Q: What does PBEsol give for cubic AlGa<sub>2</sub>Zr [Fm-3m] (in the ZrCu<sub>2</sub>Al lattice)?
A: The mean distance to the closest neighbouring atom is 2.672 angstrom and the average of the 8 shortest interatomic distances from the Ga site is 2.672 angstrom.

Task: estimate the PBEsol result for trigonal MoVTaP<sub>3</sub> [P3m1] (in the TaNbMoP<sub>3</sub> lattice).
Answer: mean distance to the closest neighbouring atom 2.467 angstrom and average of the 6 shortest interatomic distances from the V site 2.433 angstrom

Q: What does PBEsol give for hexagonal TaN [P-62m] ([11-20]–[1-100] shear strain: +4.5%)?
A: The mean distance to the closest neighbouring atom is 2.070 angstrom, the smallest first-neighbour distance of tantalum is 2.021 angstrom and the maximum distance from Ta to its first-shell neighbors is 2.166 angstrom.

Q: What does PBEsol give for A15 Mo3Ga [Pm-3n] (on the lattice of Mo3Al)?
A: The mean distance to the closest neighbouring atom is 2.533 angstrom and the average of the 12 shortest interatomic distances from the Ga site is 2.751 angstrom.

Task: estimate the PBEsol result for AlB2-type TaB2 [P6/mmm] (-3.6% uniaxial strain along [11-20], other dimensions held).
Answer: mean distance to the closest neighbouring atom 1.952 angstrom, smallest first-neighbour distance of tantalum 2.388 angstrom and maximum distance from Ta to its first-shell neighbors 2.424 angstrom

Q: What does PBEsol give for rhombohedral AlBAs<sub>2</sub> [R3m] (+1.6% biaxial strain in (0001), no Poisson relaxation)?
A: The mean distance to the closest neighbouring atom is 2.198 angstrom, the smallest first-neighbour distance of arsenic is 2.081 angstrom and the maximum distance from As to its first-shell neighbors is 2.477 angstrom.

Q: What does PBEsol give for tetragonal TiSiC<sub>2</sub> [P-4m2] (in the GeSiC<sub>2</sub> lattice)?
A: The mean distance to the closest neighbouring atom is 1.906 angstrom and the average of the 4 shortest interatomic distances from the Ti site is 1.986 angstrom.

Q: What does r2SCAN give for hexagonal TaP [P6<sub>3</sub>/mmc] (remark: doubtful)?
A: The mean distance to the closest neighbouring atom is 2.526 angstrom, the unit cell dimension a is 3.386 angstrom and the c lattice constant is 12.82 angstrom.

Q: What does r2SCAN give for tetragonal B<sub>2</sub>NP [P-4m2] (-1.5% biaxial strain in (001), no Poisson relaxation)?
A: The mean distance to the closest neighbouring atom is 1.733 angstrom, the smallest first-neighbour distance of boron is 1.657 angstrom and the maximum distance from B to its first-shell neighbors is 1.873 angstrom.

Q: What does PBEsol give for cubic BeTe [F-43m] ([111] axis strained by +1%, remaining dimensions unchanged)?
A: The mean distance to the closest neighbouring atom is 2.433 angstrom, the smallest first-neighbour distance of tellurium is 2.433 angstrom and the maximum distance from Te to its first-shell neighbors is 2.444 angstrom.

Task: estimate the PBEsol result for B1 MgO ([001] axis strained by +1.6%, remaining dimensions unchanged).
Answer: mean distance to the closest neighbouring atom 2.105 angstrom, smallest first-neighbour distance of oxygen 2.105 angstrom and maximum distance from O to its first-shell neighbors 2.139 angstrom

Task: estimate the r2SCAN result for antifluorite Rb<sub>2</sub>Te ([001] axis strained by -3%, remaining dimensions unchanged).
Answer: mean distance to the closest neighbouring atom 3.669 angstrom, smallest first-neighbour distance of rubidium 3.669 angstrom and maximum distance from Rb to its first-shell neighbors 3.669 angstrom